Calculated properties

An isolated [100] wire in vacuum, 0.63 nm in diameter, of Al3Os2 in I4/mmm, tetragonal (longitudinal transport at 300 K, one 7-atom Al4Os3 unit per period) was studied in RPBE on rescaled r2SCAN geometries (remark: not checked against measurements; functionals differ widely on its moments; very sensitive to the Fermi level), where its G_ball equals 2.81 G₀, its specific ballistic conductance Gb/A equals 0.690 ×10¹⁵ S/m², its ballistic conductance per area normalized to the bulk value equals 1.28, its electrical conductivity normalized to the bulk value for the same constant relaxation time equals 0.582 and its relative contribution of the majority spin channel to the total ballistic conductance equals 50 %. A free-standing 0.56 nm diameter [110] nanowire of Al3Zr in I4/mmm (D023 structure, 8 atoms per repeat, as Al6Zr2, 300 K, current along the wire) was studied in r2SCAN (remark: not checked against measurements; partly reconstructed from the ideal cut; magnetic here, unlike the bulk, perhaps spuriously), where its G_ball equals 2.20 G₀, its specific ballistic conductance Gb/A equals 0.702 ×10¹⁵ S/m², its ballistic conductance per area normalized to the bulk value equals 1.63, its electrical conductivity normalized to the bulk value for the same constant relaxation time equals 2.00 and its relative contribution of the majority spin channel to the total ballistic conductance equals 68 %. Within PBEsol on rescaled r2SCAN geometries, an isolated [0001] wire in vacuum, 0.81 nm in diameter, of Al3Pt2 in P-3m1, trigonal (longitudinal transport at 300 K, one 17-atom Al10Pt7 unit per period) (remark: not checked against measurements) is found to have a G_ball of 4.82 G₀, a specific ballistic conductance Gb/A of 0.717 ×10¹⁵ S/m², a ballistic conductance per area normalized to the bulk value of 2.17 and an electrical conductivity normalized to the bulk value for the same constant relaxation time of 1.36. An isolated [111] wire in vacuum, 1 nm in diameter, of AlSc in Pm-3m, cubic (longitudinal transport at 300 K, one 24-atom Al12Sc12 unit per period) was studied in RPBE on rescaled r2SCAN geometries (remark: not checked against measurements; partly reconstructed from the ideal cut; very sensitive to the Fermi level), where its ballistic conductance at E − EF = -0.2 eV equals 1.88 G₀, its ballistic conductance at E − EF = -0.1 eV equals 1.47 G₀, its ballistic conductance at E − EF = +0.1 eV equals 1.73 G₀ and its ballistic conductance at E − EF = +0.2 eV equals 1.34 G₀. Within RPBE on rescaled r2SCAN geometries, a free-standing 0.44 nm diameter [110] nanowire of Ru2Al3 in I4/mmm (5 atoms per repeat, as Al3Ru2, 300 K, current along the wire) (remark: not checked against measurements; functionals differ widely on its moments; its moments gain little, and may vanish with more k-points) is found to have a ballistic conductance at E − EF = -0.2 eV of 2.38 G₀, a ballistic conductance at E − EF = -0.1 eV of 1.43 G₀, a ballistic conductance at E − EF = +0.1 eV of 1.50 G₀ and a ballistic conductance at E − EF = +0.2 eV of 1.44 G₀.